DFT results

| crystal | space group | functional | lowest Γ-point optical phonon frequency (r2SCAN, negative if imaginary) [cm⁻¹] | highest zone-centre mode frequency from r²SCAN, neglecting LO–TO splitting [cm⁻¹] | lowest r2SCAN vibrational frequency among modes that double the unit cell (negative for an imaginary mode) [cm⁻¹] | largest-magnitude imaginary frequency in the r2SCAN phonon spectrum (shown as negative, 0 if none) [cm⁻¹] | phonon cutoff frequency from r2SCAN [cm⁻¹] | r2SCAN phonon frequency averaged over all modes [cm⁻¹] |
|---|---|---|---|---|---|---|---|---|
| RhPtBe4 | F222, #22 | r2SCAN, harmonic | 147 | 554 | 94 | 0 | 576 | 338 |
| Hf5Zr4 | P6_3/mcm, #193 | r2SCAN, harmonic | 74 | 194 | 47 | 0 | 196 | 121 |